harmonic transition-state theory on RPBE//rev-vdW-DF2 predicts that Al(CH3)3* → Al(CH3)2* + CH3* on N(CH3)2-precovered (4.3 nm⁻²) Al/Sc-terminated Al3Sc(111) (1.16 nm² cell) (remark: the saddle has no imaginary mode on a rigid slab; the layer rearranges into a higher form than its reference, and a lower one may exist; the barrier may be too low, as DFT didn't follow the whole path) has a log10 of the backward rate constant in s⁻¹ (300 °C, per site at unit coverages) of -0.4 and a log10 of the reaction probability per collision from the gas (300 °C, if the layer doesn't block it) of -26.2.
r2SCAN+rVV10 gives the reaction Ta-N + H2 → Ta-H + H-N of one molecule with one Ta-N bond in amorphous Ta3N5 (at one 2.2 Å bond picked for a low transition state, with the attacked Ta bonded to 6 N, and the leaving N to 4 Ta at angles of 96°, 98° and 160° to the bond) (remark: a learned potential made the glass; other bonds change too; the attacked bond doesn't fully break) a zero-point correction to the reaction energy (from the free gas and the empty glass) of 0.27 eV.
transition-state theory on r2SCAN+rVV10 predicts that the reaction Ga(CH3)3(g) → Ga(CH3)2* + CH3* (dissociative adsorption; Ga(CH3)2 goes to the Ge rest atom and CH3 to the Ge adatom) at an adatom and the nearest rest atom (bare Ge and bare Ge) on clean Ge(111) 2×2 surface with Ge adatoms (1.66 nm² cell) (remark: this method missed its lab check on barriers) has a log10 of the rate constant of crossing the barrier in s⁻¹ (from the adsorbed state, 300 °C) of 9.7, a log10 of the rate constant of crossing the barrier in s⁻¹ (from the adsorbed state, 400 °C) of 10.2 and a log10 of the rate constant of crossing the barrier in s⁻¹ (from the adsorbed state, 500 °C) of 10.5.
PBEsol on r2SCAN geometries predicts that K diffusion by exchange with a vacancy in niobium disilicide (NbSi2) (P6222, No. 180) (on Si's site, paired with a vacancy of Si) (remark: not checked against measurements; activation energies built on it missed their lab check) has a migration barrier (along [001]) of 2.34 eV, a upper bound on the migration barrier (in all three dimensions) of 2.70 eV and a top of the highest hop in which the guest moves (above the lowest guest-vacancy pair) of 2.20 eV.
HSE06 ΔSCF on r2SCAN geometries gives F on O's site next to Y on Hf's site in monoclinic HfO2 (P21/c) (charge 0, on the O site with 3 Hf at 2.04 to 2.14 Å, atom: F with 2 Hf at 2.11 to 2.24 Å, 1 Y at 2.24 Å and 3 O at 2.48 to 2.72 Å, part of the defect) (remark: such values missed their lab check, which had only other elements) a core-level F 1s binding-energy shift (relative to F on O's site at charge +1) of -0.31 eV.
r²SCAN predicts that the N_O–Si_Zr pair in monoclinic zirconium dioxide (P21/c, No. 14) (charge +2, at a 3-fold site of O, C1 symmetry, local vibrational mode: the only one, mainly a stretch of O-N) has a share of the mode's kinetic energy (on the defect's N) of 0.50 and a share of the mode's kinetic energy (on an O 1.37 Å from the defect's N) of 0.48.
r²SCAN gives O vacancy with 2 added H atoms near the monoclinic HfO2(001)/amorphous SiO2 interface (2.5 Å into the monoclinic HfO2 from interface 1) (remark: one site in one model; the passivant doesn't stay bonded at the defect; its depth differs with its charge; the same calculation in HSE06 missed its lab check) a transition level above valence band of monoclinic HfO2 (+4/+2) of 1.23 eV.
TASK predicts that a Ga vacancy near the interface of SiO2 on polar GaN (0.6 Å into the GaN from interface 1, the Ga face, (0001), of GaN against SiO2, at a site bonded to 3 N + 1 O) (remark: one site in one model; shallow levels aren't counted; a nearby site is lower; a lower state of another sort isn't counted; includes a wider rearrangement of the stack) has a stable charge with the Fermi level at the VBM of GaN of 3 e and a stable charge with the Fermi level at the CBM of GaN of -3 e.
rev-vdW-DF2//r2SCAN+rVV10 predicts that the reaction Me* → CH2* + H* (ligand's decomposition on a metal; following CH4 → Me* + H) on bare Ta(110) surface (1.23 nm² cell) (remark: not checked against measurements) has a reaction energy of -0.59 eV and a reaction energy (to the product, at the best site found) of -0.83 eV.
spin-polarized r2SCAN+rVV10 on geometries relaxed without spin gives (0001)-oriented wurtzite Zn0.67Mg0.33O between short-circuited aluminum-terminated CoAl(001) electrodes (8 cation planes thick, ordered alloy with zigzag chains of the rarer cation, CsCl-type CoAl strained to fit the film, single domain) (remark: the same calculation in r2SCAN+rVV10 missed its lab check; an interface reacted; sensitive to the k-mesh; carriers spilled into the film in r2SCAN+rVV10, so barriers and fields reflect a pinned band edge, not the interface; includes any change in the interface's bonding) a change in the electron barrier on polarization switching (pointing away from the electrode minus toward it) of 0.19 eV.
LDA + Landauer transport gives Mn at the Σ13 (510)[001] symmetric tilt grain boundary in bcc Mo (substituting for Mo, 3.95 solute atoms per nm²) (remark: the same calculation in r2SCAN missed its lab check on pure metals' clean boundaries; the functionals differ widely on the added resistance; what a magnetic solute adds depends strongly on the functional; the functionals differ on the solute's moment; may not be converged; its magnetic state is unsure) a specific resistance of one spin channel alone (spin up) of 1.25 fΩ m² and a specific resistance of one spin channel alone (spin down) of 1.25 fΩ m².
r2SCAN+rVV10 gives the reaction N(g) → N(surface) on initially clean NiSi(010) (Pnma setting, b the shortest axis) after adsorption of 3.5 N/nm² (1.13 nm² cell) (remark: not checked against measurements; a rebuilt layer, which a real surface needn't reach; the starting surface has a lower form) a mean reaction energy (from zero up to this coverage) of -6.03 eV.